{"formula": "Hf₃N₄", "sg": "Fd-3m", "xc": "DD-r²SCANH with spin-orbit coupling", "difference between the lowest direct and fundamental band gaps (E_dir − Eg) in DD-r2SCANH [eV]": 0.13}
{"formula": "MAX-phase V₂GaN", "xc": "PBEsol", "ρ_calc [g/cm³]": 6.77, "energy relative to competing phases [meV atom⁻¹]": -24, "D(EF) [per eV per atom]": 0.74}
{"formula": "PbAs₃", "sg": "C2/m", "xc": "r2SCAN", "magnetic moment [μB per atom]": 0.00}
{"formula": "MgPt₂Sn₂", "sg": "P-3m1", "xc": "r²SCAN+rVV10", "formation energy from the elements [eV/atom]": -0.61}
{"formula": "BaSrZrNbO₆", "sg": "F-43m", "case": "(311) facet", "xc": "r2SCAN", "surface energy per unit area [J/m^2]": 1.42}
{"formula": "SrPtGe₂", "sg": "Immm", "xc": "G0W0 from r²SCAN", "inelastic lifetime τ of 2 eV electrons in the G0W0 approximation [fs]": 8.8, "inelastic mean free path of electrons at 2 eV from one-shot GW [nm]": 3.4, "inelastic mean free path of electrons at 5 eV from one-shot GW [nm]": 1.1, "G0W0 hole lifetime at 2 eV [fs]": 5.5, "hot-hole inelastic mean free path λh at 2 eV from one-shot GW [nm]": 1.8}
{"formula": "Cu₂CdSiSe₂S₂", "sg": "C2", "case": "temperature: 600, carriers: holes, doping: 19", "xc": "r2SCAN", "ratio of the maximum p-type power factor along the best axis to the worst-axis power factor at the same carrier concentration (AMSET, 600 K)": 1.4, "maximum p-type thermoelectric figure of merit at 600 K (assumed κL)": 0.73, "hole deformation potential Ξh [eV]": 1.2, "ε∞ used in AMSET": 7.6, "εs (AMSET input)": 10.3, "effective polar-optical-phonon (POP) energy [meV]": 25}
{"formula": "Hf₈Ni₄N", "sg": "Imma", "xc": "r2SCAN", "formation energy from the elements [eV/atom]": -0.61}
{"formula": "BaIn₄Te₇", "sg": "Pc", "case": "start: r²SCAN, carriers: electrons", "xc": "G0W0 from r²SCAN, with spin-orbit coupling where it matters, at 300 K", "DOS mass of electrons mde from G0W0 quasiparticle bands [m0]": 0.42}
{"formula": "Sc₂SbTe", "sg": "P6₃/mmc", "xc": "r²SCAN+rVV10", "formation energy from the elements [eV/atom]": -1.28}
{"formula": "AgHg₂BSe₄", "sg": "I-4", "xc": "r²SCAN+rVV10", "V/N [Å3/atom]": 23.7}
{"formula": "SrCaZn₃", "sg": "Cmcm", "case": "spin-orbit: if heavy", "xc": "linear response in r²SCAN", "electron-phonon interaction constant λ": 0.59}
{"formula": "MgSb₂Se₄", "sg": "C2/m", "xc": "HSE06", "theoretical direct band gap [eV]": 1.65}
{"formula": "Ni₇PtSi₈", "sg": "P-1", "xc": "r2SCAN", "elastic shear modulus [GPa]": 91, "Young's modulus of elasticity [GPa]": 233}
{"formula": "Ni₆ZnSb", "sg": "P-6m2", "xc": "G0W0 from r²SCAN", "inelastic lifetime τ of 2 eV electrons in the G0W0 approximation [fs]": 5.4, "inelastic mean free path of electrons at 2 eV from one-shot GW [nm]": 4.3, "inelastic mean free path of electrons at 5 eV from one-shot GW [nm]": 1.2, "G0W0 hole lifetime at 2 eV [fs]": 1.7, "hot-hole inelastic mean free path λh at 2 eV from one-shot GW [nm]": 0.1}
{"formula": "SrCa₂AlN₃", "sg": "P2₁/c", "case": "(001) facet", "xc": "r2SCAN", "surface energy per unit area [J/m^2]": 1.07}
{"formula": "AgAlTeS", "sg": "Cc", "xc": "Boltzmann equation in r²SCAN+rVV10", "Wigner coherence term as a fraction of the total lattice thermal conductivity at 300 K (r2SCAN, Boltzmann transport) [%]": 7.98, "κL anisotropy (max/min) at 300 K from the r²SCAN phonon BTE": 1.48, "lattice thermal conductivity along the least conductive direction at 300 K (BTE, r2SCAN) [W/m·K]": 0.88, "average phonon linewidth-to-frequency ratio at 300 K from the Boltzmann transport equation with r2SCAN [%]": 3.32, "r²SCAN+rVV10 κl,avg at T = 300 K [W/m·K]": 1.07}
{"formula": "Mg₂RhGe", "sg": "P6₃/mmc", "xc": "r²SCAN, for the best-conducting or the mean polarisation", "remark": "above a zero of ε1 at 3.16 eV that is too damped to count", "lowest plasmon energy for the most conductive or the average polarisation [eV]": 15.60}
{"formula": "Li2TaN2F", "sg": "P-3m1", "xc": "optB86b-vdW", "magnetic moment [μB per atom]": 0.00}
{"formula": "Rb₂Nb₃Cl₉", "sg": "C2/m", "xc": "HSE06", "theoretical direct band gap [eV]": 1.59}
{"formula": "spinel ZnAl₂S₄", "measured": "band gap = 3.42 eV (spinel)", "xc": "r²SCAN+rVV10", "theoretical bandgap [eV]": 2.87}
{"formula": "La3YO", "sg": "Pm-3m", "xc": "r²SCAN+rVV10", "V/N [Å3/atom]": 27.6}
{"formula": "Ca₂RhZn₆", "sg": "P-3m1", "xc": "r2SCAN", "V/N [Å3/atom]": 17.9}
{"formula": "ordered NiSn₀.₂₅Ge₀.₇₅", "sg": "Imm2", "case": "(011) facet, spin-restricted", "xc": "r2SCAN", "surface energy per unit area [J/m^2]": 1.12}